Computed values

According to r2SCAN0, rubidium hexafluoroniobate(V) (R-3) has a formation enthalpy of -3.49 eV atom⁻¹.
According to r²SCAN, Zn3H2Cl4 (Fdd2) has a maximum piezoelectric energy-harvesting FOM (e31,f)²/(ε_0ε_r) of 0.1 GPa.
According to r2SCAN+U+rVV10, CrThO4 (I41/amd) has a maximum local magnetic moment of 1.50 μ_B, a μ0M of 0.00 T and an energy of the lowest non-ferromagnetic order relative to the ferromagnetic state of -2 meV per magnetic atom.
According to r²SCAN, Pd2Cu2Au5In3 (P4/mmm) has a formation enthalpy of -0.22 eV atom⁻¹.
At the r2SCAN+rVV10 level, cobalt monosulfide (P4/nmm) shows a maximum local magnetic moment of 0.54 μ_B, a μ0M of 0.20 T, an absolute value of the spin polarization at EF of 40 % and an energy of the lowest non-ferromagnetic order relative to the ferromagnetic state of 0.4 meV per magnetic atom.
According to RPBE, B2 LaMg (Pm-3m) (compare: elements) has an Eg (RPBE) of 0.00 eV. Measurements on it find a band gap of 0 eV (a metal, no gap).
At the r²SCAN level, Ni2PdBe2 (P4/mmm) shows a cell volume per atom of 10.0 Å³ per atom.
At the r²SCAN level, Ba2GdAlO5 (P21/m) shows a theoretical density of 6.10 g/cc and an E_coh of 6.17 eV atom⁻¹.
At the r²SCAN level, LaRhN (P4/mmm) shows a cell volume per atom of 18.0 Å³ per atom.
At the r²SCAN level, Be2NbN3 (Pbcn) shows a cell volume per atom of 9.6 Å³ per atom.
At the r2SCAN+U level, ZnNi2F9 (P1) shows a cell volume per atom of 11.1 Å³ per atom.
According to DD-r2SCANH with spin-orbit coupling, NaMo2O4 (P-1) has a theoretical energy gap of 1.04 eV.